We ran DFT (PBEsol) on orthorhombic TaNbAsP [Imm2] and found that its cell volume per atom is 16.3 A^3/atom.
When trigonal PdCo2Si6 [P-3m1] is calculated with DFT (r2SCAN), the a-axis lattice constant is 3.780 Å and the c-axis lattice parameter is 9.832 Å.
We ran DFT (PBE) on neutral antisite Na on the Zn sublattice in hexagonal Na2ZnTaO4 [P-6m2] (32-atom simulation cell) and found that its electronic density of states near the Fermi level (within about 0.4 eV) is 0.108 states/eV per atom.
We ran SevenNet-l3i5 (machine-learned potential) on ZnSnO3 [C2/m] (remark: without LO-TO splitting) and found that its highest-frequency Γ mode without LO–TO splitting is 648 cm⁻¹.
We ran DFT (PBE) on rock-salt SrTe and found that its cell volume per atom is 37.7 A^3/atom.
When a sheet of CrBr3 [R-3] (1 layer) is calculated with SCAN, the EA is 4.56 eV.
When Sb substituting for P (site 1 of 2) in tetragonal ordered AlP0.8As0.2 [I-4m2] (1 in every 12 substituted) is calculated with PBE0, the calculated largest spacing between adjacent energy levels near the Fermi level is 2.752 eV and the calculated gap between the highest occupied and lowest unoccupied levels is 2.752 eV.
When the monoclinic MgPb (001) surface [C2/m] (10.7 Å thin film) is calculated with DFT (PBE), the surface energy per unit area is 0.37 J/m2.
We ran MACE-MPA-0 (machine-learned potential) on C substituting for N (next to 6 Zr) in HfZr3N4 [Pm-3m] (1 in 32) and found that its energy of substitution is 1.22 eV.
We ran PET-OMat-S (machine-learned potential) on orthorhombic ordered PtGe0.5Si0.5 [Pmma] (remark: without LO-TO splitting) and found that its highest-frequency Γ mode without LO–TO splitting is 331 cm⁻¹.
When a neutral N interstitial in hexagonal Ta5Si3 [P6_3/mcm] (32-atom simulation cell) is calculated with DFT (PBE), the maximum change in position of a host atom is 0.072 Å.
We ran MS2 on cubic HfTa3C4 [P-43m] (remark: doubtful: it includes the strain energy of another functional's geometry) and found that its ΔH_f is -0.10 eV atom⁻¹.
When cubic ordered HgTe0.25S0.75 [P-43m] is calculated with DFT (LDA) (remark: doubtful), the Hill shear modulus is 12.95 GPa, the Young's modulus (Voigt–Reuss–Hill average) is 36.23 GPa, the ν_VRH is 0.399, the isotropic aggregate V_P is 3.116 km s⁻¹, the transverse elastic wave velocity in the polycrystal is 1.279 km s⁻¹ and the Debye temperature Θ_D from the average sound velocity is 143.8 K.
When the orthorhombic Cd3S2Se (010) surface [Imm2] (12.6 Å thin film) is calculated with Stillinger-Weber (force field), the surface energy per unit area is 0.90 J/m2.
When monoclinic Mg2HgZnSe4 [Cm] is calculated with SevenNet-l3i5+D3(BJ) (machine-learned potential), the minimum optical phonon frequency ω_min at the Γ point (imaginary modes negative) is 27.29 cm⁻¹.
When Mg substituting for Zn in cubic ordered Zn0.25Cd0.75O [P-43m] (1 in every 4 substituted) is calculated with DFT (PBE), the calculated gap between the highest occupied and lowest unoccupied levels is 0.000 eV.
We ran r²SCAN+D3(BJ) on a two-dimensional (2D) nanosheet of hexagonal ordered InTe0.5Se0.5 [P6_3mc] (1 ML) (remark: doubtful) and found that its ionisation energy is 5.61 eV.
When Bi substituting for Zr in ZrO2 [P42/nmc] (1 in 8) is calculated with HSE06@PBE, the calculated largest spacing between adjacent energy levels near the Fermi level is 3.698 eV, the calculated gap between the highest occupied and lowest unoccupied levels is 0.751 eV, the net magnetic moment of the simulation cell (spin only) is 0.999 μB and the maximum atom-resolved spin moment is 0.189 μB. In experiments on undoped ZrO2 (tetragonal, P42/nmc), the band gap is 5.8 eV.
When the trigonal TiCrSb2 (10-10) surface [P-3m1] (7.0 Å thin film) is calculated with DFT (PBEsol), the total magnetic moment per atom is 0.73 Bohr magnetons per atom.
We ran DFT (LDA) on the rhombohedral ordered Hf0.5Ti0.5C (11-20) surface [R-3m] (4.7 Å thin film) and found that its mean distance to the closest neighbouring atom is 2.138 Å, its distance between the top and bottom atomic planes of the slab is 3.065 Å and its shortest interatomic distance is 2.099 Å.
When the monoclinic LiNbO3 (001) surface [C2/c] (19.6 Å thin film) is calculated with DFT (PBEsol), the mean distance to the closest neighbouring atom is 1.901 Å, the distance between the top and bottom atomic planes of the slab is 20.99 Å and the shortest interatomic distance is 1.747 Å.
When Nb substituting for Zr (15-fold site) in monoclinic Zr2TiPtSi4 [Pm] (12.5% Nb-doped) is calculated with DFT (PBE), the electronic density of states near the Fermi level (within about 0.4 eV) is 0.533 states/eV per atom.
We ran DFT (LDA) on a film, in (100) orientation, of ordered Sn0.5Ge0.5O2 (thickness ≈ 10 Å, indexed as {110} in the underlying tetragonal cell, Te substituted for the outermost O) and found that its calculated band gap is 0.00 eV.
We ran DFT (PBEsol) on trigonal TiMoC [P3m1] (remark: without LO-TO splitting) and found that its highest-frequency Γ mode without LO–TO splitting is 674 cm⁻¹.
When tetragonal Ag2InGaTe4 [I-4] is calculated with DFT (PBEsol), the Hill shear modulus is 16.13 GPa, the Young's modulus (Voigt–Reuss–Hill average) is 43.40 GPa, the E_mix (ref. AgInTe2 and AgGaTe2, both I-42d) is 1.619 meV/atom, the ν_VRH is 0.345, the isotropic aggregate V_P is 3.367 km s⁻¹ and the transverse elastic wave velocity in the polycrystal is 1.637 km s⁻¹.
We ran DFT (PBEsol) on orthorhombic Ti2Mo2CN [Imm2] and found that its electronic density of states near the Fermi level (within about 0.2 eV) is 0.739 states/eV per atom.
When a film, in (10-10) orientation, of Sc2Pb (about 9 Å thick, with yttrium in place of the outermost scandium) is calculated with DFT (PBEsol), the electronic density of states near the Fermi level (within about 0.2 eV) is 1.543 states/eV per atom.
We ran DFT (PBEsol) on the (11-20) surface of InBPAs [P3m1] (7.4 Å film) and found that its ionisation energy is 4.89 eV.
When a film, in (001) orientation, of SrSi2 (about 8 Å thick, with gallium in place of the outermost silicon) is calculated with r²SCAN+D3(BJ), the work function is 3.12 eV.
We ran DFT (PBE) on NaCd2Ga [F-43m] (remark: doubtful: the cell and its end members may not have kept one structure) and found that its E_mix (ref. NaCd3 and NaGa3, both Fm-3m) is 17.78 meV/atom.
When a neutral Zn-site vacancy in trigonal ZnSnAs2 [P3m1] (36-atom simulation cell) is calculated with DFT (PBE) (remark: doubtful), the net magnetic moment of the simulation cell (spin only) is 0.249 μB and the maximum atom-resolved spin moment is 0.027 μB.
When hexagonal Ca3SSe2 [P-6m2] is calculated with DFT (PBE), the static dielectric constant ε_0 is 12.7.